DFT results

At the HSE06 on r2SCAN+rVV10 geometries level, In/Sb-substituted TiO2 with the α-PbO2 crystal structure (2 Ti-site In and 2 Ti-site Sb per 8 f.u.) (most stable configuration found, cell and ions fully relaxed, C2/c symmetry) (remark: not checked against measurements; the α-PbO2-type cell's phonons weren't tested) shows a calculated band gap of 4.36 eV.
At the DFT-HSE06 level, HfO2 in the tetragonal P42/nmc phase with 3.12% indium and 3.12% tantalum substitution on the cation sublattice (zero stress, one Hf30InTaO64 special quasirandom structure (SQS)) (remark: not checked against measurements; the tetragonal cell is distorted, and is tetragonal only on average) shows a calculated band gap (counting any defect levels) of 5.60 eV.